DFT results

1. atomic F adsorbed on bare bixbyite In2O3(111), at an adsorbate coverage of 0.56 per square nanometre: rev-vdW-DF2//r2SCAN+rVV10 (remark: not checked against measurements) adsorption energy (negative if bound) -2.91 eV, adsorption energy (against half a free F2 molecule) -1.73 eV